titanium tungsten aluminum carbide (Ti3W3Al2C4) in P-3m1, no. 164, neutral vacant Ti site (VTi) (6-fold site), 48-atom supercell, elemental reference states
functional: DFT (PBE)
formation enthalpy: 5.6 eV

Ga12SbSe3Te8 in Cm, no. 8, pair in the close arrangement
functional: PBE+D3(BJ)
remark: doubtful
defect pairing energy (negative when pairing is favourable): -0.025 eV

Ti (titanium) in Fm-3m, no. 225, (001) facet, 6.1-Å-thick slab
functional: DFT (PBEsol)
vacuum work function: 4.1 eV
measured: Ti (P63/mmc): work function 4.45 eV (photoelectric)

tungsten molybdenum carbide (WMo2C3) in P-6m2, no. 187
functional: r2SCAN meta-GGA
atomic volume: 10 Å^3/atom

ScTaO4 (scandium tantalate) in I-4m2, no. 119, O-site F (FO) (next to 1 Sc and 2 Ta), dopant: F, 25%
functional: LDA (VWN)
remark: doubtful
net μ_spin per cell: 0.092 Bohr magnetons
largest atomic spin magnetic moment: 0.044 Bohr magnetons

BN (boron nitride) in P-6m2, no. 187, neutral vacant N site (VN) (site 2 of 2), calculated in a cell of 48 atoms
functional: mBJ
remark: doubtful
net μ_spin per cell: 1 Bohr magnetons
largest atomic spin magnetic moment: 0.096 Bohr magnetons

cadmium magnesium zinc selenide (CdMg4ZnSe6) in P3m1, no. 156
functional: HSE03
remark: doubtful: it includes the strain energy of another functional's geometry
alloy formation enthalpy from the P3m1 parent compounds CdZn5Se6 and CdMg5Se6: 5.345 meV atom⁻¹

TiWAlC in P-3m1
functional: MS2
remark: doubtful: it includes the strain energy of another functional's geometry
ΔEf: -0.4 eV/atom

Li3Al2 in R-3m, (0001) surface, 18.8 Å film
functional: DFT-LDA
electronic density of states near the Fermi level (within about 0.2 eV): 0.389 states/eV per atom

zincblende beryllium telluride
functional: GW (G0W0@PBE)
calculated band-gap energy: 2.7 eV
measured: band gap 2.8 eV (indirect)

chalcopyrite AGSe, (110) facet, 4.3-Å-thick slab
functional: HSE06@PBE
ionization potential (IP): 6.7 eV

gray antimony (Sb), (0001) facet, 11.1-Å-thick slab
functional: DFT-LDA
vacuum work function: 4.7 eV
measured: Sb (R-3m): work function 4.56 eV (approximate, photoelectric threshold)